crystal; symmetry; method; result
orthorhombic BaTi₂O₅ (BT2); Pnma, #62; r2SCAN; "elastic constant (C44) 80.6 GPa; elastic constant (C55) 53.9 GPa; elastic constant (C66) 71.1 GPa"
YIrAl2; Cmcm; r2SCAN; "elastic constant (C44) 56.3 GPa; elastic constant (C55) 90.3 GPa; elastic constant (C66) 31.4 GPa"
orthorhombic intermetallic CaNi₂In; Pmma, #51; r2SCAN; "elastic constant (C44) 45.5 GPa; elastic constant (C55) 16.3 GPa; elastic constant (C66) 69.0 GPa"
triclinic ordered CaZr₀.₂₅Ti₀.₇₅GeO₅; P1̄, #2; r2SCAN; "elastic constant (C11) 171 GPa; elastic constant (C12) 83.5 GPa; elastic constant (C13) 61.4 GPa; elastic constant (C22) 239 GPa; elastic constant (C23) 107 GPa; elastic constant (C33) 211 GPa"
monoclinic intermetallic CuAu₈Zn₂; C2/m, #12; r2SCAN; elastic constant (C46) 12.4 GPa
tetragonal strontium cobalt boride SrCoB; P4/nmm, #129; r2SCAN+rVV10; "elastic constant (C11) 188 GPa; elastic constant (C12) 27.6 GPa; elastic constant (C13) 16.2 GPa; elastic constant (C33) 78.7 GPa; elastic constant (C44) 8.8 GPa; elastic constant (C66) 73.4 GPa"
orthorhombic intermetallic CaMg₂Ga₆; Immm, #71; r2SCAN; "elastic constant (C11) 91.1 GPa; elastic constant (C12) 27.6 GPa; elastic constant (C13) 31.5 GPa; elastic constant (C22) 120 GPa; elastic constant (C23) 23.8 GPa; elastic constant (C33) 152 GPa"
orthorhombic manganese palladium phosphide Mn₃PdP₂; Pmc2₁, #26; r2SCAN; "elastic constant (C44) 50.5 GPa; elastic constant (C55) 47.1 GPa; elastic constant (C66) 48.3 GPa"